gas-phase dissociative electron attachment e⁻ + EtPO3H2 → CH3CH2P(O)OH⁻ + OH, parent molecule: ethylphosphonic acid
functional: r²SCAN-D4//ωB97X-D3(BJ)
remark: not checked against measurements
thermochemical threshold Eth(0 K): 3.25 eV

single gas-phase pair of neutral He and Re atoms, lowest electronic state found, unrestricted calculation
functional: scalar-relativistic ωB97M-V
remark: unlike r2SCAN's
difference between the numbers of majority- and minority-spin electrons at 1 Å: 1
difference between the numbers of majority- and minority-spin electrons at 1.5 Å: 3

InGaZnO₄ (amorphous, low density, 4.75 g/cm³), Zn atom (neighbours O at 1.88, 1.96, 1.99 and 2.03 Å; nearest metal Zn at 2.73 Å), quenched, defect-free, sample ID 6
functional: DFT (r2SCAN)
remark: not checked against measurements; a learned potential made the glass
Zn 1s XPS binding energy shift (initial-state approximation) referenced to the mean of all Zn sites in the defect-free film: -0.35 eV

gaseous LaOF, name: fluorooxolanthanum
functional: ωB97M-V//ωB97X-D3(BJ)
ΔE for cation relaxation from the neutral equilibrium structure: -0.36 eV

gas-phase dissociative ionization e⁻ + SiMe3(SMe) → SiMe2(SMe)⁺ + CH3 + 2 e⁻
functional: ωB97M-V//ωB97X-D3(BJ)
remark: not checked against measurements
thermochemical threshold Eth(0 K): 9.84 eV

HfZrO₄ (Pc), O vacancy, polar orthorhombic phase, Hf and Zr in alternate (001) planes, charge -1, spin 1/2, on the O site with 2 Hf and 2 Zr at a mean 2.19 Å, about C1 symmetry, nucleus: Zr with 6 O at 2.10 to 2.42 Å, with the most spin
functional: r²SCAN on HSE06 geometries
remark: hardly checked against measurements for such a metal; much of the isotropic part may be the PAW potential's error; the isotropic part is numerically unsure by about 3 MHz; the orbital term is left out, and may be large; the isotropic part lacks core polarization; in a test radical the isotropic part was over 25% off the all-electron value
a_iso(⁹¹Zr): 26.7 MHz

monoclinic ZrO2 (P21/c), interstitial H next to interstitial H, charge -1, spin 1/2, about C1 symmetry, nucleus: O with 4 Zr at 2.15 to 2.28 Å, 2.16 Å from the atom with the most spin
functional: hybrid DFT (HSE06)
remark: this charge is never the stable one
isotropic ¹⁷O HFCC: 1.03 MHz
anisotropic ¹⁷O hyperfine coupling constant b (A∥ = a + 2b): -6.31 MHz
oxygen-17 quadrupole coupling constant (QCC): 0.36 MHz
η_EFG: 0.75
local spin population from Voronoi analysis: 0.070 electrons
p-orbital spin population in the atom's PAW sphere: 0.015 electrons

beta-Si3N4 (P63/m), interstitial O, charge -1, spin 1/2, about Cs symmetry, nucleus: N with 3 Si at 1.74 to 1.75 Å, 2.5 Å from the atom with the most spin
functional: r²SCAN on HSE06 geometries
remark: this charge is never the stable one
e²Qq/h (¹⁴N): -2.29 MHz
local spin population from Voronoi analysis: 0.068 electrons

amorphous In2O3, O atom (bonded to 3 In; 2.57 Å from the defect) at an O vacancy (charge +2; the missing O was bonded to 4 In; nearest metals In at 2.1 Å, In at 2.2 Å, In at 2.3 Å, In at 2.7 Å and In at 3.5 Å)
functional: HSE06 on r²SCAN geometries
remark: such values missed their lab check; a learned potential made the glass; the structure isn't a minimum in HSE06; includes a lasting rearrangement of the glass
NQCC C_Q for ¹⁷O: 6.46 MHz

decomposition of surface-bound CH₂CHCHCH₂ to surface-bound CH₂CHCHCH and hydrogen adatom on Mo(110)
functional: harmonic transition-state theory on RPBE//rev-vdW-DF2
decadic logarithm of the forward rate coefficient in s⁻¹ at 200 °C: 7.8
decadic logarithm of the forward rate coefficient in s⁻¹ at 300 °C: 8.8
decadic logarithm of the forward rate coefficient in s⁻¹ at 400 °C: 9.5
common logarithm of the rate constant of the back reaction in s⁻¹ per site, at 300 °C and unit coverages: 4.6
log10 of the reaction probability per incident gas molecule at 300 °C: 0.0

a vacancy of Mo beside an adatom of H in free-standing monolayer 2H-MoSe2
functional: r²SCAN+rVV10
remark: not checked against measurements
binding energy of the complex (neutral defects, isolated defects minus complex): 2.07 eV

polar orthorhombic (Pca21) ZrO2 with La on 6.25% of the cation sites, compensating vacancies on 1.56% of the O sites and uncompensated vacancies on 1.56% of the O sites, stress-free, one quasi-random Zr30La2O62 cell, uniform polarization reversal through the tetragonal structure
functional: HSE06 on r²SCAN+rVV10 geometries
remark: an electronic state is unsure
calculated bandgap (at the transition state): 1.29 eV

clean (110) facet of W, reaction MoCl5 → MoCl4* + Cl* at a full inhibitor layer of benzaldehyde (bound by benzaldehyde → C7H5O* + ½ H2; 2.0 per nm²), simulation cell cross-section 1.48 nm²
functional: rev-vdW-DF2//r²SCAN+rVV10
remark: not checked against measurements; other bonds change too; the inhibitors move aside, over an unknown barrier
energy of the adsorbed products relative to the separated reactants: -0.78 eV

adsorbed CH₂C(C)C(C)CH₂ on Ru(0001) with preadsorbed O at 3.9 atoms/nm², cell cross-section 1.02 nm^2
functional: rev-vdW-DF2
remark: the layer rearranges into a higher form than its reference, and a lower one may exist
Bader net charge Q_ads: -0.96 e
ΔWF on adsorption: -0.48 eV
largest harmonic frequency of the adsorbed species: 3136 cm^-1

amorphous Al2O3 with 7.2 OH per nm², surface Al atom (bonded to 5 O, and to O of the adsorbate; 3.4 Å below the adsorbate-free surface's top heavy atom) beside intact adsorbed H2O, coverage 0.90 per nm²
functional: r²SCAN on r²SCAN+rVV10 geometries
remark: one small patch, and a learned potential made the glass; the surface is metastable, as it has a lower form
Bader effective charge of aluminum in the ground state: 2.52 e
net Bader charge of the core-ionized aluminum atom, core-hole charge included: 2.99 e

rutile SnO2 (P42/mnm), W on Sn's site, charge +2, no free-carrier scattering, 1e20 defects/cm³, averaged over directions
functional: PBEsol (partly with r²SCAN force constants) + T-matrix and Boltzmann transport
remark: the same calculation in r2SCAN missed its lab check on dopants that give free carriers; the defect's scattering is probably a little low; the change in the bonds probably reaches beyond the atoms calculated
reduction in lattice thermal conductivity at room temperature: 30 %
extra thermal resistivity at room temperature: 11 m K/kW